Computed values

Within r2SCAN+SOC, CsPHSe3 (C2/m) is found to have a valence-band spin splitting Δ$_{v}$ of 0.00 meV, a valence-band linear Rashba/Dresselhaus spin-splitting coefficient of 0.00 eV Å, a spin splitting of the conduction band of 0.00 meV and a spin-splitting strength α in the conduction band of 0.00 eV Å.

Li$_{3}$Mg$_{3}$In$_{2}$ (R3m) was studied in r²SCAN, where its ε″ (interband, 3 eV) equals 13 and its ε″ (interband, 5 eV) equals 2.0.